Simulation summary

Sn(CH₃)₄ + CH₃ → Sn(CH₂)(CH₃)₃ + CH₄ (abstraction, gas phase) was studied in ωB97M-V//ωB97X-D3(BJ), where its Eckart transmission coefficient for the highest-energy transition state at 100 °C equals 14, its Eckart transmission coefficient for the highest-energy transition state at 200 °C equals 4.6, its Eckart transmission coefficient for the highest-energy transition state at 300 °C equals 2.7 and its Eckart transmission coefficient for the highest-energy transition state at 400 °C equals 2. Within ωB97M-V//ωB97X-D3(BJ), the gas-phase abstraction TaH3Cp2 + CH3 → TaH2Cp2 + CH4 is found to have an Eckart transmission coefficient for the highest-energy transition state at 100 °C of 1, an Eckart transmission coefficient for the highest-energy transition state at 200 °C of 1, an Eckart transmission coefficient for the highest-energy transition state at 300 °C of 1 and an Eckart transmission coefficient for the highest-energy transition state at 400 °C of 1. the gas-phase ligand exchange MoH2(EtCp)2 + Zn(C2H5)2 → MoH(C2H5)(EtCp)2 + ZnH(C2H5) was studied in ωB97M-V//ωB97X-D3(BJ), where its Eckart transmission coefficient for the highest-energy transition state at 100 °C equals 1.1, its Eckart transmission coefficient for the highest-energy transition state at 200 °C equals 1.1, its Eckart transmission coefficient for the highest-energy transition state at 300 °C equals 1 and its Eckart transmission coefficient for the highest-energy transition state at 400 °C equals 1. Within ωB97M-V//ωB97X-D3(BJ), PH₃ oxidative addition at Rh(Me-amd)(CO)₂ forming RhH(Me-amd)(PH₂)(CO)₂ in the gas phase (Me-amd: N,N'-dimethylacetamidinate) is found to have an Eckart transmission coefficient for the highest-energy transition state at 100 °C of 1, an Eckart transmission coefficient for the highest-energy transition state at 200 °C of 1, an Eckart transmission coefficient for the highest-energy transition state at 300 °C of 1 and an Eckart transmission coefficient for the highest-energy transition state at 400 °C of 1. Within ωB97M-V//ωB97X-D3(BJ), the gas-phase oxidative addition NbHCp2 + CH3OH → NbH2(CH3O)Cp2 is found to have an Eckart tunneling correction factor for the highest transition state on the singlet pathway at 100 °C of 3.2, an Eckart tunneling correction factor for the highest transition state on the singlet pathway at 200 °C of 2, an Eckart tunneling correction factor for the highest transition state on the singlet pathway at 300 °C of 1.6 and an Eckart tunneling correction factor for the highest transition state on the singlet pathway at 400 °C of 1.4. Within ωB97M-V//ωB97X-D3(BJ), the gas-phase protolysis HfH(CH3O)3 + H2 → HfH2(CH3O)2 + CH3OH is found to have an Eckart transmission coefficient for the highest-energy transition state at 100 °C of 1, an Eckart transmission coefficient for the highest-energy transition state at 200 °C of 1, an Eckart transmission coefficient for the highest-energy transition state at 300 °C of 1 and an Eckart transmission coefficient for the highest-energy transition state at 400 °C of 1. Within ωB97M-V//ωB97X-D3(BJ), the gas-phase protolysis WO2Cl2 + HBr → WO2BrCl + HCl is found to have an Eckart transmission coefficient for the highest-energy transition state at 100 °C of 1.2, an Eckart transmission coefficient for the highest-energy transition state at 200 °C of 1.1, an Eckart transmission coefficient for the highest-energy transition state at 300 °C of 1.1 and an Eckart transmission coefficient for the highest-energy transition state at 400 °C of 1.1. the gas-phase protolysis RuOF4 + (CH3)3CNH2 → RuO((CH3)3CNH)F3 + HF was studied in ωB97M-V//ωB97X-D3(BJ), where its Eckart transmission coefficient for the highest-energy transition state at 100 °C equals 1, its Eckart transmission coefficient for the highest-energy transition state at 200 °C equals 1, its Eckart transmission coefficient for the highest-energy transition state at 300 °C equals 1 and its Eckart transmission coefficient for the highest-energy transition state at 400 °C equals 1. Within ωB97M-V//ωB97X-D3(BJ), the gas-phase formation of Rh(CH₃O)₂F₄ and HF from Rh(CH₃O)F₅ and CH₃OH by protonolysis is found to have an Eckart tunnelling factor for the highest TS, 100 °C, quartet pathway of 1, an Eckart tunnelling factor for the highest TS, 200 °C, quartet pathway of 1, an Eckart tunnelling factor for the highest TS, 300 °C, quartet pathway of 1 and an Eckart tunnelling factor for the highest TS, 400 °C, quartet pathway of 1. Rh(CH₂CHCH₂)(CO)₂ + SiCl(CH₃)₃ → RhCl(CO)₂ + Si(CH₂CHCH₂)(CH₃)₃ (gas-phase ligand exchange) was studied in ωB97M-V//ωB97X-D3(BJ), where its Eckart transmission coefficient for the highest-energy transition state at 100 °C equals 1, its Eckart transmission coefficient for the highest-energy transition state at 200 °C equals 1, its Eckart transmission coefficient for the highest-energy transition state at 300 °C equals 1 and its Eckart transmission coefficient for the highest-energy transition state at 400 °C equals 1. Within ωB97M-V//ωB97X-D3(BJ), the gas-phase protolysis W((CH3)3CN)2(N(CH3)2)2 + HCOOH → W((CH3)3CN)2(N(CH3)2)(HCOO) + HN(CH3)2 is found to have an Eckart transmission coefficient for the highest-energy transition state at 100 °C of 1, an Eckart transmission coefficient for the highest-energy transition state at 200 °C of 1, an Eckart transmission coefficient for the highest-energy transition state at 300 °C of 1 and an Eckart transmission coefficient for the highest-energy transition state at 400 °C of 1. the gas-phase abstraction Pt(CH3)2(cod) + O → Pt(CH2)(CH3)(cod) + OH (cod: 1,5-cyclooctadiene) was studied in ωB97M-V//ωB97X-D3(BJ), where its Eckart transmission coefficient for the highest-energy transition state at 100 °C equals 1, its Eckart transmission coefficient for the highest-energy transition state at 200 °C equals 1, its Eckart transmission coefficient for the highest-energy transition state at 300 °C equals 1 and its Eckart transmission coefficient for the highest-energy transition state at 400 °C equals 1.